ωB97X-D3(BJ) gives gaseous Ga(SiH3)2 (name: bis(silyl)gallium) a distance between the central Ga atom and a coordinating Si atom of 2.415 angstrom and an angle subtended at Ga by two Si atoms of 126 deg.